Relaxed structures from a DFT study of interstitial O near the interface of orthorhombic Hf0.5Zr0.5O2(100) on amorphous Al2O3

They can include metastable forms and reference structures, such as a clean host or a free molecule. Learned potentials proposed many of the starting structures, and made any amorphous part.

A periodic cell (Al54Hf25O182Zr25), relaxed in r2SCAN:
286
Lattice="11.3069 0 0 0.0483 11.343 0 0 0 24.4208" pbc="T T T"
O 7.104 3.954 0.03
O 6.188 1.593 0.079
O 3.62 8.181 0.11
O 7.518 8.69 0.116
O 4.483 10.782 0.095
O 1.383 3.398 0.171
O 4.687 4.478 0.217
O 8.61 6.115 0.155
O 10.078 10.077 0.391
O 9.006 2.182 0.533
O 11.12 6.446 0.521
O 1.802 10.98 0.539
Zr 6.424 11.091 0.924
Zr 4.134 6.385 1.049
Zr 1.907 1.638 1.14
Zr 8.858 4.251 1.145
Zr 11.097 8.315 1.238
Hf 1.068 5.064 1.417
Hf 5.535 3.041 1.454
Hf 7.54 7.21 1.501
Hf 3.249 9.73 1.453
Hf 9.873 0.609 1.55
O 3.784 1.823 1.802
O 8.163 10.943 1.965
O 10.642 4.048 2.081
O 1.551 8.593 2.066
O 5.921 6.157 2.222
O 9.429 7.916 2.413
O 0.408 1.134 2.503
O 2.789 5.636 2.528
O 5.086 10.21 2.467
O 7.303 3.409 2.557
O 6.063 1.215 2.692
O 3.865 7.992 2.725
O 1.623 3.393 2.783
O 8.36 5.668 2.796
O 10.575 10.259 2.857
O 0.368 6.413 3.095
O 7.086 8.535 3.103
O 2.641 10.941 3.118
O 9.388 1.75 3.23
O 4.869 3.932 3.217
Zr 4.345 0.646 3.71
Zr 8.794 9.66 3.7
Zr 11.135 2.894 3.781
Zr 2.111 7.433 3.783
Zr 6.582 5.129 3.864
Hf 7.549 1.844 4.067
Hf 3.063 4.086 4.106
Hf 9.873 6.371 4.066
Hf 5.319 8.662 4.078
Hf 0.798 10.902 4.09
O 3.16 2.021 4.619
O 0.939 8.867 4.638
O 7.698 11.118 4.617
O 9.988 4.338 4.663
O 5.439 6.619 4.696
O 0.136 1.281 5.136
O 2.404 5.825 5.13
O 9.204 8.095 5.077
O 4.674 10.397 5.117
O 6.928 3.534 5.192
O 5.789 1.311 5.366
O 1.297 3.555 5.405
O 8.086 5.834 5.39
O 3.549 8.13 5.372
O 10.348 10.376 5.419
O 8.828 2.028 5.833
O 4.335 4.292 5.84
O 11.121 6.566 5.802
O 6.611 8.857 5.8
O 2.073 11.086 5.832
Zr 1.943 1.794 6.4
Zr 8.737 4.088 6.416
Zr 4.222 6.367 6.403
Zr 10.997 8.634 6.387
Zr 6.495 10.911 6.38
Hf 9.976 0.621 6.711
Hf 5.489 2.881 6.742
Hf 0.959 5.152 6.716
Hf 7.745 7.426 6.708
Hf 3.247 9.702 6.724
O 3.777 1.724 7.285
O 10.571 3.998 7.302
O 6.07 6.249 7.258
O 1.536 8.572 7.271
O 8.309 10.833 7.29
O 0.447 1.117 7.745
O 2.728 5.659 7.719
O 9.508 7.95 7.729
O 7.255 3.412 7.784
O 5.032 10.211 7.791
O 6.133 1.162 8.036
O 8.424 5.68 8.021
O 3.898 7.958 7.994
O 10.648 10.207 8.013
O 1.598 3.398 8.052
O 0.37 6.3 8.442
O 7.146 8.534 8.446
O 9.392 1.764 8.485
O 4.887 3.985 8.494
O 2.671 10.812 8.485
Zr 4.368 0.597 9.041
Zr 6.607 5.155 9.036
Zr 2.117 7.399 8.999
Zr 11.099 2.873 9.054
Zr 8.835 9.731 9.055
Hf 9.884 6.39 9.335
Hf 0.812 10.849 9.282
Hf 7.594 1.862 9.41
Hf 3.078 4.023 9.36
Hf 5.361 8.623 9.381
O 5.394 6.575 9.836
O 3.156 1.977 9.913
O 0.925 8.829 9.876
O 10.041 4.361 9.98
O 7.682 11.186 9.954
O 2.429 5.749 10.249
O 0.168 1.207 10.328
O 9.269 8.108 10.331
O 6.979 3.575 10.395
O 4.716 10.36 10.492
O 8.068 5.848 10.625
O 10.286 10.45 10.609
O 5.701 1.37 10.732
O 1.302 3.502 10.739
O 3.516 8.092 10.661
O 6.726 8.917 11.019
O 8.881 2.051 11.161
O 4.351 4.254 11.204
O 11.126 6.615 11.164
O 2.081 10.93 11.177
Zr 1.875 1.574 11.54
Zr 4.109 6.306 11.619
Zr 11.074 8.777 11.609
Zr 8.667 4.133 11.678
Zr 6.475 10.929 11.711
Hf 0.83 5.095 11.915
Hf 7.817 7.455 11.885
Hf 3.366 9.587 12.119
Hf 10.021 0.619 12.159
Hf 5.37 2.811 12.205
O 5.934 6.721 12.38
O 10.48 4.115 12.636
O 8.412 10.732 12.649
O 3.458 1.975 12.73
O 2.406 5.93 12.748
O 1.484 8.522 12.792
O 9.574 8.135 12.888
O 0.387 1.64 12.954
O 7.108 3.555 13.011
O 11.117 10.382 13.091
O 6.255 1.034 13.246
O 5.143 9.989 13.175
O 8.569 5.876 13.326
O 3.845 7.757 13.406
O 7.308 8.306 13.755
O 9.399 2.006 13.876
Al 10.96 2.983 13.948
O 1.381 3.853 13.917
Al 5.621 7.705 13.934
O 2.794 10.432 13.914
Al 2.096 7.184 14.034
Al 8.59 9.523 13.956
O 4.423 3.811 14.103
Al 2.913 2.893 14.158
O 0.255 6.305 14.29
Al 9.888 6.968 14.326
Al 1.127 9.873 14.253
Al 7.864 2.702 14.36
Al 7.623 5.693 14.845
O 5.891 6.06 14.817
Al 6.46 0.31 14.866
O 10.005 8.82 14.93
Al 4.21 9.978 14.974
Al 4.427 5.152 15.207
O 2.731 5.83 15.331
O 1.577 8.383 15.319
O 7.871 10.536 15.267
Al 0.953 4.991 15.374
O 2.433 2.09 15.541
O 8.047 4.103 15.451
O 5.272 8.533 15.476
O 7.021 1.789 15.55
O 10.781 3.904 15.567
O 0.77 10.986 15.702
O 8.875 6.581 15.783
O 5.095 11.313 15.795
O 9.939 9.154 16.316
Al 1.747 0.911 16.507
O 3.23 9.957 16.495
Al 9.351 4.037 16.657
O 4.413 4.839 16.948
Al 6.086 8.146 17.023
Al 2.259 8.619 16.957
Al 8.407 10.219 16.968
Al 11.202 10.2 16.981
Al 7.355 1.951 17.239
O 1.155 5.233 17.212
O 9.102 2.379 17.282
O 6.613 6.433 17.406
O 7.771 8.627 17.444
Al 2.913 5.635 17.509
Al 4.375 10.985 17.486
Al 8.57 6.918 17.69
O 7.396 0.239 17.755
O 0.543 1.405 17.75
O 3.122 7.353 17.778
O 9.884 11.017 17.766
O 2.832 0.627 17.873
O 6.459 3.2 17.933
Al 5.923 4.836 17.905
O 5.261 9.393 17.931
O 8.986 5.098 18.011
O 0.899 9.211 17.997
Al 10.182 1.354 18.206
O 10.353 7.149 18.337
Al 0.218 5.836 18.615
O 5.117 0.313 18.964
Al 1.702 1.077 19.209
O 3.12 5.314 19.31
Al 0.093 8.302 19.384
Al 6.934 0.067 19.463
O 1.246 6.945 19.528
Al 4.989 9.194 19.624
O 5.858 4.944 19.668
O 7.98 6.816 19.724
O 10.173 2.073 19.82
O 1.667 2.821 19.782
O 10.848 4.694 19.778
Al 3.075 7.22 19.791
O 4.992 7.457 19.873
O 3.23 9.173 19.888
Al 9.039 5.128 19.961
O 0.568 11.207 20.039
O 8.68 0.13 20.239
O 9.863 8.913 20.166
O 4.446 2.828 20.311
O 8.121 3.681 20.326
Al 3.048 3.862 20.264
Al 6.316 6.455 20.342
O 6.398 9.989 20.343
Al 4.52 1.074 20.427
O 6.768 1.625 20.352
Al 0.07 3.175 20.446
Al 6.266 3.378 20.435
O 2.833 0.524 20.515
Al 8.559 1.939 20.685
Al 10.244 10.617 20.678
Al 2.072 10.236 20.77
O 0.861 8.913 21.008
Al 8.91 7.706 21.136
O 9.325 5.997 21.564
O 3.063 7.149 21.823
O 2.505 4.285 21.95
O 5.045 0.297 21.971
O 7.753 8.725 22.044
O 0.198 2.742 22.148
O 6.436 6.261 22.081
Al 6.362 10.284 22.093
O 6.189 3.535 22.258
O 8.705 2.076 22.446
Al 0.271 8.111 22.439
O 2.793 10.101 22.441
O 10.33 10.556 22.432
O 0.465 6.351 22.453
O 5.309 8.898 22.562
Al 2.124 5.896 22.651
Al 3.605 8.552 22.8
Al 1.783 2.968 22.926
O 9.866 7.982 22.924
Al 3.67 0.149 23.089
Al 6.597 7.783 23.116
Al 10.053 6.001 23.296
O 2.734 1.593 23.393
Al 7.222 2.505 23.355
Al 6.04 4.989 23.397
Al 8.862 9.585 23.416
O 7.448 10.874 23.397
Al 10.168 2.464 23.451
O 10.033 4.226 23.782
Al 0.26 10.674 23.834
O 0.823 8.928 23.858
O 11.146 1.093 24.246
O 5.91 6.684 24.33
O 2.409 5.833 24.382

A periodic cell (Al54Hf25O182Zr25), relaxed in r2SCAN:
286
Lattice="11.3069 0 0 0.0483 11.343 0 0 0 24.4208" pbc="T T T"
O 7.113 3.96 0.034
O 6.198 1.598 0.083
O 3.619 8.186 0.113
O 7.519 8.704 0.125
O 4.485 10.782 0.097
O 1.386 3.409 0.169
O 4.696 4.485 0.22
O 8.619 6.125 0.165
O 10.079 10.088 0.386
O 8.996 2.183 0.512
O 11.13 6.455 0.521
O 1.81 10.988 0.529
Zr 6.426 11.098 0.935
Zr 1.911 1.649 1.14
Zr 8.863 4.257 1.149
Zr 4.141 6.391 1.054
Zr 11.099 8.327 1.233
Hf 1.075 5.072 1.42
Hf 9.875 0.622 1.549
Hf 5.542 3.046 1.457
Hf 7.546 7.219 1.51
Hf 3.252 9.736 1.461
O 3.789 1.828 1.8
O 8.168 10.952 1.967
O 10.649 4.048 2.077
O 1.55 8.598 2.067
O 5.927 6.168 2.232
O 9.44 7.925 2.421
O 0.412 1.143 2.499
O 2.796 5.644 2.531
O 5.091 10.216 2.47
O 7.308 3.416 2.562
O 6.067 1.222 2.698
O 3.867 8.002 2.733
O 1.63 3.401 2.786
O 8.366 5.677 2.805
O 10.578 10.271 2.859
O 0.373 6.408 3.108
O 7.094 8.543 3.114
O 2.644 10.946 3.121
O 9.391 1.762 3.226
O 4.875 3.939 3.22
Zr 4.35 0.652 3.719
Zr 8.804 9.667 3.711
Zr 11.142 2.902 3.785
Zr 2.114 7.437 3.792
Zr 6.588 5.136 3.872
Hf 7.554 1.852 4.075
Hf 3.069 4.094 4.114
Hf 9.879 6.378 4.08
Hf 5.325 8.666 4.088
Hf 0.803 10.907 4.096
O 3.164 2.028 4.62
O 0.941 8.87 4.648
O 7.708 11.125 4.623
O 9.993 4.344 4.667
O 5.443 6.624 4.705
O 0.142 1.288 5.136
O 2.41 5.832 5.138
O 9.211 8.104 5.095
O 4.683 10.402 5.121
O 6.935 3.541 5.2
O 5.795 1.318 5.37
O 1.303 3.564 5.413
O 8.094 5.842 5.403
O 3.553 8.136 5.381
O 10.356 10.382 5.428
O 8.834 2.033 5.838
O 4.342 4.298 5.846
O 11.122 6.572 5.821
O 6.617 8.859 5.815
O 2.08 11.091 5.835
Zr 1.946 1.799 6.408
Zr 8.745 4.094 6.428
Zr 4.228 6.374 6.416
Zr 11 8.642 6.404
Zr 6.504 10.918 6.39
Hf 9.981 0.626 6.723
Hf 0.961 5.155 6.734
Hf 7.755 7.433 6.729
Hf 3.254 9.707 6.735
Hf 5.497 2.888 6.752
O 3.785 1.728 7.285
O 10.577 3.995 7.308
O 6.081 6.255 7.267
O 1.536 8.582 7.291
O 8.318 10.831 7.302
O 0.452 1.121 7.746
O 2.73 5.668 7.729
O 7.264 3.42 7.796
O 9.52 7.958 7.768
O 5.041 10.217 7.795
O 6.145 1.168 8.036
O 8.438 5.688 8.037
O 3.905 7.964 8.001
O 10.656 10.212 8.026
O 1.602 3.404 8.06
O 9.396 1.764 8.495
O 4.892 3.991 8.5
O 0.369 6.297 8.474
O 7.161 8.536 8.47
O 2.676 10.813 8.493
Zr 4.374 0.608 9.045
Zr 6.621 5.157 9.048
Zr 2.122 7.408 9.016
Zr 11.107 2.87 9.066
Zr 8.848 9.736 9.075
Hf 0.823 10.838 9.302
Hf 7.601 1.861 9.428
Hf 3.081 4.031 9.373
Hf 9.886 6.397 9.373
Hf 5.37 8.63 9.393
O 5.4 6.579 9.835
O 3.154 1.983 9.909
O 0.915 8.819 9.918
O 10.041 4.362 9.987
O 7.679 11.18 9.96
O 0.183 1.203 10.322
O 2.427 5.76 10.26
O 6.986 3.579 10.416
O 9.275 8.12 10.411
O 4.723 10.367 10.488
O 8.072 5.863 10.635
O 10.284 10.45 10.624
O 5.705 1.38 10.717
O 3.526 8.102 10.659
O 1.301 3.507 10.754
O 6.707 8.899 11.057
O 8.889 2.043 11.179
O 4.354 4.255 11.2
O 11.091 6.599 11.243
O 2.097 10.93 11.182
Zr 1.879 1.577 11.546
Zr 4.142 6.31 11.601
Zr 8.69 4.145 11.688
Zr 11.054 8.771 11.658
Zr 6.457 10.934 11.714
Hf 7.839 7.453 11.942
Hf 0.845 5.083 11.964
Hf 3.375 9.596 12.13
Hf 10.021 0.599 12.182
Hf 5.395 2.827 12.203
O 5.977 6.651 12.398
O 3.475 1.959 12.716
O 10.495 4.076 12.661
O 8.387 10.741 12.664
O 2.475 5.866 12.756
O 1.486 8.463 12.812
O 0.388 1.609 12.953
O 7.139 3.577 13.031
O 9.569 8.216 13.101
O 11.141 10.353 13.082
O 6.231 1.093 13.214
O 5.125 10.066 13.181
O 8.629 5.875 13.305
O 3.895 7.731 13.358
O 7.255 8.3 13.778
O 9.41 1.966 13.916
O 1.411 3.809 13.907
O 2.779 10.383 13.928
Al 10.984 2.938 13.968
Al 2.195 7.117 14.026
Al 5.617 7.632 13.961
Al 8.463 9.573 14.002
O 4.464 3.722 14.145
Al 2.931 2.825 14.177
O 0.337 6.235 14.275
Al 1.126 9.76 14.263
Al 7.888 2.706 14.371
Al 10.02 6.982 14.377
Al 6.292 0.417 14.84
Al 7.694 5.683 14.824
O 5.939 6.008 14.845
Al 4.16 9.96 15.023
Al 4.485 5.07 15.234
O 7.597 10.585 15.249
O 2.794 5.74 15.343
O 1.83 8.292 15.31
O 10.816 8.605 15.312
Al 1.012 4.928 15.38
O 9.641 9.526 15.382
O 6.94 1.862 15.546
O 2.36 2.018 15.527
O 8.134 4.104 15.463
O 5.229 8.504 15.48
O 10.837 3.85 15.594
O 8.903 6.651 15.745
O 0.777 10.908 15.674
O 4.923 0.037 15.799
Al 1.673 0.84 16.519
O 3.225 9.963 16.577
Al 9.415 3.947 16.694
Al 11.031 9.941 16.668
Al 8.229 10.302 16.903
O 4.455 4.827 16.984
Al 6.112 8.156 17.001
Al 2.27 8.607 16.989
Al 7.336 1.986 17.229
O 1.179 5.245 17.208
O 9.096 2.296 17.3
O 7.846 8.636 17.328
O 6.65 6.455 17.422
Al 2.941 5.636 17.503
O 9.823 10.864 17.544
Al 4.339 11.03 17.509
Al 8.581 6.9 17.656
O 7.318 0.284 17.753
O 0.477 1.366 17.753
O 3.16 7.352 17.8
O 2.807 0.673 17.884
Al 5.954 4.86 17.936
O 0.778 9.159 17.859
O 5.345 9.435 17.917
O 6.479 3.22 17.987
O 9.017 5.084 17.984
Al 10.126 1.172 18.242
O 10.339 7.171 18.278
Al 0.219 5.862 18.586
O 5.077 0.296 19.017
Al 1.649 1.097 19.187
O 3.12 5.333 19.318
Al 0.069 8.333 19.334
Al 6.917 0.097 19.469
O 1.237 6.988 19.491
Al 5.007 9.236 19.606
O 5.856 4.963 19.694
O 7.992 6.815 19.723
O 10.196 2.108 19.789
O 1.669 2.848 19.757
O 10.859 4.741 19.776
Al 3.081 7.236 19.775
O 3.229 9.208 19.843
O 5.008 7.498 19.88
Al 9.049 5.147 19.961
O 0.533 11.192 19.996
O 8.767 0.171 20.059
O 9.848 8.905 20.16
O 4.452 2.833 20.316
O 8.13 3.706 20.319
Al 3.053 3.873 20.258
Al 4.451 1.082 20.45
O 6.811 1.628 20.369
Al 0.077 3.207 20.421
Al 6.278 3.379 20.436
Al 6.32 6.478 20.355
O 6.43 10.01 20.358
O 2.768 0.553 20.527
Al 8.597 1.975 20.651
Al 10.249 10.598 20.672
Al 2.063 10.246 20.753
O 0.847 8.932 20.987
Al 8.913 7.704 21.149
O 9.326 5.999 21.574
O 3.056 7.168 21.811
O 2.517 4.293 21.948
O 5.013 0.303 21.972
O 0.205 2.765 22.131
O 6.433 6.27 22.091
O 7.753 8.717 22.052
Al 6.334 10.303 22.106
O 6.211 3.534 22.262
O 8.726 2.071 22.42
O 0.473 6.356 22.449
Al 0.278 8.115 22.423
O 2.79 10.101 22.425
O 10.303 10.572 22.422
Al 2.133 5.903 22.648
O 5.305 8.905 22.568
Al 3.602 8.558 22.804
Al 1.784 2.981 22.921
O 9.874 7.991 22.921
Al 3.647 0.147 23.107
Al 6.596 7.792 23.126
Al 10.061 6.007 23.3
O 2.73 1.604 23.394
Al 7.252 2.502 23.361
Al 10.177 2.473 23.433
Al 6.049 4.988 23.399
Al 8.854 9.591 23.415
O 7.441 10.883 23.387
O 10.036 4.231 23.782
O 0.822 8.943 23.843
Al 0.254 10.685 23.826
O 11.15 1.103 24.236
O 5.919 6.692 24.342
O 2.417 5.839 24.38

A periodic cell (Al54Hf25O182Zr25), relaxed in r2SCAN:
286
Lattice="11.3069 0 0 0.0483 11.343 0 0 0 24.4208" pbc="T T T"
O 7.107 3.951 0.032
O 6.188 1.591 0.077
O 3.614 8.177 0.112
O 7.525 8.686 0.115
O 4.481 10.773 0.096
O 1.376 3.397 0.16
O 4.69 4.478 0.22
O 8.615 6.11 0.154
O 10.078 10.073 0.385
O 8.997 2.172 0.519
O 11.124 6.441 0.515
O 1.81 10.977 0.525
Zr 6.421 11.094 0.934
Zr 1.906 1.641 1.134
Zr 8.862 4.244 1.145
Zr 4.136 6.382 1.052
Zr 11.098 8.311 1.231
Hf 1.072 5.06 1.415
Hf 9.874 0.607 1.549
Hf 5.537 3.037 1.454
Hf 7.545 7.206 1.501
Hf 3.249 9.727 1.46
O 3.784 1.816 1.796
O 8.165 10.939 1.964
O 10.648 4.038 2.074
O 1.547 8.591 2.065
O 5.926 6.154 2.222
O 9.437 7.913 2.416
O 0.412 1.129 2.498
O 2.792 5.632 2.527
O 5.088 10.207 2.47
O 7.305 3.405 2.557
O 6.064 1.21 2.691
O 3.865 7.991 2.729
O 1.629 3.388 2.778
O 8.366 5.664 2.791
O 10.573 10.262 2.863
O 0.372 6.404 3.095
O 7.09 8.53 3.104
O 2.643 10.933 3.123
O 9.392 1.75 3.224
O 4.872 3.926 3.216
Zr 4.348 0.64 3.717
Zr 8.797 9.654 3.705
Zr 11.143 2.887 3.781
Zr 2.111 7.428 3.787
Zr 6.586 5.126 3.863
Hf 7.553 1.841 4.069
Hf 3.067 4.082 4.109
Hf 9.877 6.367 4.068
Hf 5.322 8.658 4.084
Hf 0.801 10.895 4.099
O 3.165 2.016 4.621
O 0.94 8.858 4.644
O 7.707 11.114 4.619
O 9.994 4.334 4.657
O 5.435 6.613 4.692
O 0.141 1.276 5.137
O 2.408 5.823 5.131
O 9.211 8.093 5.089
O 4.682 10.393 5.124
O 6.934 3.53 5.191
O 5.793 1.307 5.361
O 1.305 3.55 5.404
O 8.087 5.832 5.377
O 3.552 8.13 5.38
O 10.362 10.368 5.436
O 8.831 2.017 5.833
O 4.341 4.288 5.838
O 11.123 6.562 5.807
O 6.617 8.85 5.8
O 2.081 11.079 5.841
Zr 1.947 1.787 6.408
Zr 8.744 4.085 6.412
Zr 4.227 6.367 6.406
Zr 11.005 8.629 6.404
Zr 6.505 10.907 6.384
Hf 9.975 0.612 6.727
Hf 5.494 2.877 6.743
Hf 0.965 5.146 6.72
Hf 7.763 7.423 6.705
Hf 3.257 9.698 6.744
O 6.08 6.253 7.25
O 3.786 1.712 7.293
O 10.583 3.982 7.292
O 1.54 8.576 7.286
O 8.316 10.807 7.298
O 0.454 1.105 7.748
O 2.737 5.653 7.72
O 7.26 3.414 7.782
O 9.52 7.945 7.761
O 5.05 10.201 7.805
O 6.151 1.153 8.017
O 8.449 5.672 7.985
O 3.906 7.955 8.003
O 10.643 10.2 8.045
O 1.611 3.389 8.054
O 0.377 6.288 8.443
O 7.16 8.509 8.445
O 9.397 1.766 8.482
O 4.895 3.979 8.492
O 2.683 10.805 8.511
Zr 4.393 0.586 9.046
Zr 11.102 2.873 9.05
Zr 6.622 5.176 9.023
Zr 2.131 7.381 9.008
Zr 8.825 9.713 9.086
Hf 9.882 6.392 9.341
Hf 0.816 10.835 9.301
Hf 7.591 1.875 9.407
Hf 3.094 4.022 9.366
Hf 5.382 8.603 9.408
O 5.371 6.558 9.834
O 3.19 1.972 9.937
O 0.948 8.812 9.901
O 7.718 11.194 9.945
O 10.041 4.366 9.978
O 0.169 1.208 10.323
O 2.44 5.743 10.256
O 6.974 3.599 10.388
O 9.318 8.117 10.417
O 8.061 5.903 10.55
O 4.727 10.346 10.519
O 5.75 1.356 10.682
O 1.305 3.488 10.727
O 3.515 8.085 10.679
O 10.339 10.433 10.655
O 6.81 8.923 10.975
O 8.873 2.044 11.153
O 4.348 4.272 11.214
O 11.15 6.606 11.154
O 2.056 10.915 11.227
Zr 1.883 1.568 11.545
Zr 11.095 8.725 11.618
Zr 8.628 4.193 11.666
Zr 4.129 6.316 11.651
Zr 6.529 10.873 11.711
Hf 0.838 5.069 11.903
Hf 7.905 7.459 11.984
Hf 9.999 0.663 12.12
Hf 3.379 9.558 12.143
Hf 5.362 2.784 12.154
O 5.938 6.915 12.352
O 10.473 4.132 12.641
O 8.431 10.732 12.626
O 3.437 2.001 12.746
O 2.39 5.947 12.743
O 1.467 8.557 12.833
O 0.385 1.602 12.95
O 7.102 3.411 12.974
O 8.328 5.73 13.11
O 9.767 8 13.115
O 6.027 0.988 13.176
O 5.191 9.824 13.171
O 10.898 10.297 13.264
O 3.833 7.745 13.431
O 7.5 8.395 13.799
O 9.422 2.009 13.874
Al 10.976 2.982 13.934
O 1.388 3.868 13.872
Al 5.694 7.934 13.874
Al 9.087 9.583 13.92
O 2.805 10.435 13.936
O 4.453 3.821 14.124
Al 2.154 7.15 14.081
Al 2.926 2.926 14.177
Al 1.127 9.864 14.266
Al 7.914 2.728 14.363
O 0.376 6.331 14.465
Al 6.108 0.509 14.826
Al 7.697 5.746 14.758
O 5.966 6.142 14.79
Al 10.235 7.28 14.754
Al 4.106 9.936 15.084
Al 4.529 5.197 15.193
O 8.603 10.793 15.238
O 1.696 8.391 15.327
O 8.096 4.139 15.419
Al 1.018 4.927 15.408
O 2.799 5.791 15.358
O 10.299 8.923 15.427
O 7.148 10.47 15.39
O 6.961 1.835 15.502
O 5.258 8.568 15.49
O 2.331 2.156 15.55
O 10.828 3.869 15.576
O 8.954 6.572 15.743
O 0.782 10.967 15.702
O 4.778 0.1 15.802
Al 1.659 0.943 16.514
Al 9.39 4.002 16.646
O 3.231 9.903 16.64
Al 11.059 9.928 16.683
O 4.501 4.882 16.943
Al 6.173 8.189 16.97
Al 2.236 8.58 17.012
Al 8.251 10.338 16.979
Al 7.35 2.002 17.196
O 9.105 2.326 17.231
O 1.204 5.2 17.231
O 7.925 8.643 17.294
O 6.679 6.489 17.417
Al 2.968 5.617 17.491
Al 4.308 11.028 17.535
O 9.872 10.853 17.585
Al 8.588 6.887 17.674
O 7.365 0.331 17.794
O 0.483 1.437 17.757
O 3.136 7.333 17.804
O 2.783 0.677 17.865
O 6.478 3.228 17.932
Al 5.989 4.878 17.906
O 0.769 9.13 17.881
O 5.401 9.449 17.92
O 8.976 5.068 17.991
Al 10.133 1.216 18.175
O 10.359 7.121 18.278
Al 0.248 5.82 18.608
O 5.073 0.318 19.003
Al 1.644 1.086 19.192
O 3.132 5.311 19.31
Al 0.068 8.299 19.349
Al 6.899 0.1 19.489
O 1.239 6.956 19.519
Al 5.006 9.208 19.594
O 5.879 4.958 19.667
O 7.994 6.818 19.719
O 10.157 2.064 19.767
O 1.656 2.829 19.775
O 10.844 4.7 19.768
Al 3.081 7.213 19.776
O 3.23 9.196 19.828
O 5.002 7.476 19.874
Al 9.04 5.126 19.956
O 0.536 11.185 19.997
O 8.707 0.129 20.146
O 9.85 8.887 20.153
O 4.443 2.836 20.32
O 8.124 3.684 20.325
Al 3.037 3.862 20.262
Al 6.324 6.47 20.348
O 6.777 1.631 20.381
Al 0.047 3.162 20.412
Al 6.267 3.385 20.444
O 6.396 10.008 20.361
O 2.778 0.537 20.512
Al 4.459 1.085 20.456
Al 8.571 1.944 20.662
Al 2.065 10.233 20.746
Al 10.238 10.59 20.665
O 0.851 8.917 20.984
Al 8.912 7.693 21.15
O 9.324 5.983 21.565
O 3.058 7.153 21.81
O 2.499 4.282 21.948
O 5.01 0.301 21.98
O 7.749 8.714 22.042
O 0.183 2.734 22.123
O 6.436 6.263 22.083
Al 6.329 10.294 22.109
O 6.195 3.538 22.263
O 8.708 2.061 22.428
O 0.468 6.347 22.445
Al 0.274 8.107 22.421
O 2.789 10.089 22.419
O 10.312 10.553 22.419
Al 2.127 5.893 22.647
O 5.303 8.895 22.571
Al 3.6 8.546 22.803
Al 1.764 2.964 22.912
O 9.868 7.978 22.911
Al 3.641 0.136 23.107
Al 6.597 7.783 23.119
Al 10.057 5.992 23.294
O 2.717 1.591 23.384
Al 7.232 2.499 23.355
Al 10.164 2.456 23.437
Al 6.045 4.988 23.401
Al 8.853 9.582 23.41
O 7.437 10.871 23.393
O 10.033 4.216 23.776
O 0.82 8.927 23.843
Al 0.253 10.671 23.825
O 11.144 1.087 24.236
O 5.913 6.684 24.333
O 2.412 5.83 24.378
